Calculated properties

formula & symmetry & system & theory & remark & result \\
\hline
lanthanum yttrium oxide & No. 156 & - & DFT (r2SCAN) & doubtful: it includes the strain energy of another functional's geometry & heat of formation -3.79 eV per atom \\
TaVC$_{2}$ & No. 123 & (1 1 0) facet, thickness t = 6.5 Å & DFT-PBEsol & - & specific surface energy 1.65 J/m2 \\
B27 titanium monosilicide & - & (0 0 1) facet, thickness t = 9.9 Å & DFT (r2SCAN) & - & WF 4.12 eV \\
NaCl-type strontium telluride & - & Zn$_{\mathrm{Sr}}$, on 1 of 16 sublattice sites & DFT (r2SCAN) & - & substitution energy 4.20 eV \\
Ga$_{2}$SbBi & No. 122 & (1 1 0) facet, thickness t = 8.9 Å & DFT-PBEsol & - & CBM depth below vacuum 4.06 eV \\
ZrSiN$_{2}$O & No. 8 & - & DFT (LDA) & - & heat of formation -2.03 eV per atom \\
TiGeN$_{2}$O & No. 9 & - & DFT-PBEsol & - & mass density 3.518 g/cm³; mean NN distance 1.813 Å; length of lattice vector a 9.829 Å; b lattice parameter 6.015 Å; c 5.253 Å; lattice parameter β (conventional cell) 90.06 ° \\
InAl$_{2}$P$_{3}$ & No. 156 & V$_{\mathrm{Al}}$[0] (site 2 of 2), 24-atom supercell & DFT-PBEsol & doubtful & total spin moment per cell 0.128 μ_B; largest single-site spin moment (m$_{max}$) 0.016 μ_B \\